| crystal | symmetry | case | functional | remark | substitution energy E_sub [eV] |
|---|---|---|---|---|---|
| Hf3V2Se9Te | P3m1 | Nb substituting for V (next to 6 Se), 1 in 6 | r²SCAN+D3(BJ) | - | -0.74 |
| V5MoFe2 | I4/mmm | chromium incorporated on the molybdenum sublattice (Cr_Mo), site fraction 1/4 | GGA-PBEsol | - | -0.20 |
| In2CuMnS4 | I-42m | thallium incorporated on the indium sublattice (Tl_In), site fraction 1/8 | HSE | doubtful: the cells may differ in a second way, such as a distortion that only some of them made, so their differences needn't come from the stated change | -0.91 |
| Pd2AuSnSb | P3m1 | gallium incorporated on the tin sublattice (Ga_Sn), site fraction 1/6 | PET-OMat-S (machine-learned potential) | - | -0.25 |
| Mg2NiO4 | Imma | gold incorporated on the nickel sublattice (Au_Ni), site fraction 1/8 | r²SCAN | doubtful | 2.77 |
| α-sodium monouranate | - | magnesium incorporated on the sodium sublattice (Mg_Na), site fraction 1/8 | MACE-MPA-0 (machine-learned potential) | - | -1.14 |
| Ca3Pd4Al4 | I-42m | platinum incorporated on the palladium sublattice (Pt_Pd), site fraction 1/12 | r²SCAN+rVV10 | - | -0.70 |
| scheelite scandium vanadate | - | tellurium incorporated on the scandium sublattice (Te_Sc), site fraction 1/10 | r²SCAN+D3(BJ)-ATM | - | 9.16 |
| CuAu-ordered CuInS2 | P-4m2 | As substituting for In, 1 in 8 | PET-OMat-S+D3(BJ) (machine-learned potential) | - | 2.08 |
| WC-type hafnium monosulfide | P-6m2 | selenium incorporated on the sulfur sublattice (Se_S), site fraction 1/18 | HSE | doubtful: it includes the strain energy of another functional's geometry | 0.80 |
| NaBa4B3N6 | Im-3m | C substituting for N, 1 in 12 | r²SCAN | - | 3.87 |
| orthorhombic barium orthosilicate | Pnma | magnesium incorporated on the barium sublattice (Mg_Ba) (20-fold site), site fraction 1/8 | HSE | doubtful: it includes the strain energy of another functional's geometry | 2.09 |
| SrTiIr | P4/nmm | vanadium incorporated on the titanium sublattice, site fraction 1/8 | OFR2 | doubtful: it includes the strain energy of another functional's geometry | 0.85 |
| Ca3AuSn3Ge2 | P31m | Na substituting for Ca, 1 in 9 | PET-OMat-S (machine-learned potential) | - | 1.12 |
| Sc2InN3 | P2/m | gallium incorporated on the indium sublattice (Ga_In), site fraction 1/4 | PET-OMat-S+D3(BJ) (machine-learned potential) | - | -0.48 |
| Sc2Pd5Al | Pbam | Cd substituting for Pd (next to 2 Al, 7 Pd and 4 Sc), 1 in 20 | HSE | doubtful: it includes the strain energy of another functional's geometry | 2.32 |
| SrPdIn4 | P21/m | Ni substituting for Pd, 1 in 4 | SevenNet-l3i5 (machine-learned potential) | - | 0.86 |
| Fe14AlSi | P4/mmm | chromium incorporated on the iron sublattice (Cr_Fe) (site 3 of 5), site fraction 1/28 | GGA-PBEsol | doubtful | 0.20 |
| Ba2LaNbO6 | C2/m | cadmium incorporated on the niobium sublattice (Cd_Nb), site fraction 1/4 | SG4 | - | 10.78 |
| BaCaAs2 | P-6m2 | Si substituting for As, 1 in 16 | MACE-MPA-0 (machine-learned potential) | - | 1.66 |
| IrBi3O7 | Cmcm | S substituting for Bi (4-fold site), 1 in 12 | PET-MAD-S 1.6 (machine-learned potential) | doubtful: the cell's symmetry or starting geometry may have kept it from a lower structure | 4.05 |
| 1T-silicon ditelluride | - | copper incorporated on the silicon sublattice (Cu_Si), site fraction 1/9 | r²SCAN+rVV10 | - | 0.13 |
| MgZr4Zn | P4/mmm | Sc substituting for Zr (next to 4 Mg and 8 Zr), 1 in 16 | MACE-MPA-0 (machine-learned potential) | - | -0.09 |
| Ti4MnCu | P4/mmm | hafnium incorporated on the titanium sublattice (Hf_Ti) (13-fold site), site fraction 1/16 | r²SCAN | - | 0.36 |
| A15 V3Pd | - | calcium incorporated on the vanadium sublattice (Ca_V), site fraction 1/24 | PET-OMat-S (machine-learned potential) | - | 2.45 |
| Sr2PdZnAl6 | R-3 | lead incorporated on the aluminum sublattice (Pb_Al), site fraction 1/24 | r²SCAN | - | 0.92 |
| BaMgBiF | P4/nmm | silver incorporated on the magnesium sublattice (Ag_Mg), site fraction 1/8 | r²SCAN | - | 1.23 |
| niobium gallium carbide MAX phase | - | zinc incorporated on the gallium sublattice (Zn_Ga), site fraction 1/8 | HSE | - | 0.64 |
| chalcopyrite AgAlS2 | I-42d | Bi substituting for Ag, 1 in 8 | r²SCAN+rVV10 | - | 2.25 |
| KAgF6 | R-3m | cadmium incorporated on the silver sublattice (Cd_Ag), site fraction 1/4 | GGA-PBEsol | doubtful: two programs disagree under PBEsol | 0.37 |
| Ge2SiC | Pm | phosphorus incorporated on the silicon sublattice (P_Si) (next to 3 C), site fraction 1/6 | r²SCAN+rVV10 | doubtful: it includes the strain energy of another functional's geometry | 1.68 |
| MgCdZn2O4 | I-4 | gallium incorporated on the cadmium sublattice (Ga_Cd), site fraction 1/5 | r²SCAN | doubtful | -1.35 |